At the HISS level, V_O–H complex near the a-Al2O3/a-SiO2 interface (2.6 Å into the a-Al2O3 from interface 1) (remark: one site in one model; the passivant doesn't stay bonded at the defect; includes a wider rearrangement of the stack; its depth differs with its charge; the same calculation in HSE06 missed its lab check) shows a transition level above valence band of amorphous Al2O3 (+3/+1) of 3.35 eV.